Simulation summary

Formula & Space group & Theory & Remark & Formation energy [eV/atom] \\
\hline
As4 Cu1 Li1 Na10 & #10 & r2SCAN meta-GGA & doubtful: it includes the strain energy of another functional's geometry & -0.51 \\
Al3 In4 N7 & #44 & PET-OMAD-S (machine-learned potential) & - & -0.60 \\
Fe2 Hf4 Pd1 Pt1 Sb4 & #82 & DFT (PBEsol) & - & -0.73 \\
TiCu8 & I4/mmm & r²SCAN-L & doubtful: it includes the strain energy of another functional's geometry & 0.03 \\
Hg4Zn2Se3Te2S & Cm & PET-MAD-S 1.6 (machine-learned potential) & - & -0.39 \\
As1 Ga2 In5 P6 & #8 & HSE06 hybrid DFT & - & -0.37 \\
PtCuAl & F-43m & r²SCAN+SOC & - & -0.45 \\
Au2 C3 Se3 & #2 & SOGGA & doubtful: it includes the strain energy of another functional's geometry & 0.28 \\
Hf1 Ir4 Sn4 Zr3 & #6 & MS-PBEl & doubtful: it includes the strain energy of another functional's geometry & -0.64 \\
Ag1 Ga2 Pd6 & #69 & HSE06 hybrid DFT & - & -0.55 \\
I4 O1 S3 Zr2 & #1 & rev-vdW-DF2 & - & -1.35 \\
IrNi6Cu2Ag3 & Immm & DFT (PBEsol) & - & 0.22 \\
Bi2 N2 O1 S1 Th4 & #21 & OFR2 & - & -1.83 \\
Zn4SSe2Te & Amm2 & PET-OMAD-S (machine-learned potential) & - & -0.61 \\
Cu4 Pt1 Ta1 & #216 & DFT (PBEsol) & - & -0.19 \\
Ir1 Mn5 & #189 & MACE-MPA-0 (machine-learned potential) & - & -0.14 \\